Within HISS, an O vacancy near the interface of monoclinic ZrO2(001) on amorphous SiO2 (site 5.9 Å inside monoclinic ZrO2, counted from interface 1, coordinated to 3 Zr) (remark: one site in one model; one charge is only metastable; the same calculation in HSE06 missed its lab check) is found to have a transition level above valence band of monoclinic ZrO2 (-1/-2) of 6.11 eV.